First-principles data

DFT-r2SCAN gives MgZnO2:Mo (space group Pmc2₁) with Mo substituting 12.5% of Mg, [Mo_Mg] = 2.6×10²¹ cm⁻³ (ordered alloy, periodic array of neutral dopants, at the undoped r2SCAN lattice, second-lowest competing form, site symmetry m) (remark: not checked against measurements) an energy relative to the favoured configuration with site symmetry 1 of 0.14 eV, a mean nearest-neighbour distance of molybdenum of 2.114 Å, a min. NN distance of Mo of 2.063 Å, a max. Mo NN distance of 2.261 Å, a deviation of the molybdenum position from the ideal site of 0.31 Å and a magnetic moment per impurity atom of 3.81 μB.

DFT-r2SCAN gives MgZnO2:W (space group Pmc2₁) with W substituting 6.25% of Zn, [W_Zn] = 1.3×10²¹ cm⁻³ (ordered alloy, periodic array of neutral dopants, at the undoped r2SCAN lattice, lowest competing form, site symmetry m) (remark: not checked against measurements) an energy relative to the favoured configuration with site symmetry 1 of 0.17 eV, a mean nearest-neighbour distance of tungsten of 1.995 Å, a min. NN distance of W of 1.906 Å, a max. W NN distance of 2.133 Å, a deviation of the tungsten position from the ideal site of 0.22 Å and a magnetic moment per impurity atom of 2 μB.